DFT results

Compound  Method  E_form vs. the atom in crystalline Si [eV]
Si hopping along Si³⁺-O-Si³⁺ at a Si(111)/SiO2 interface, model A (across 14: Si-O-Si 136°)  DFT-HSE06  3.83